reactant complex of the gas-phase oxidative addition MoHCp(CO)2 + CH3CH2I → MoH(C2H5)CpI(CO)2, singlet state
functional: PBE0-D3(BJ)//ωB97X-D3(BJ)
remark: not checked against measurements
H_rel (298 K, separated reactants as zero): -112.8 kJ mol⁻¹

Sc-doped antipolar orthorhombic Pbca Hf0.5Zr0.5O2 with 12.5% Sc on the cation sites and 3.12% charge-compensating O vacancies on the O sites, coherent with the (111) plane of the polar phase at 0% biaxial strain, in its own most stable orientation, one SQS supercell (Hf14Zr14Sc4O62)
functional: r2SCAN meta-GGA
remark: not checked against measurements
smallest pseudocubic lattice constant: 5.033 Å
intermediate-length cell edge in the pseudocubic setting: 5.103 Å
longest pseudocubic lattice parameter: 5.226 Å